PuCrAcO6 (P-31c, #163)
functional: r2SCAN+U
magnetic moment at the Cr site: 2.32 Bohr magnetons
magnetic moment at the Pu site: 2.36 Bohr magnetons
magnetic moment at the O site: -0.09 Bohr magnetons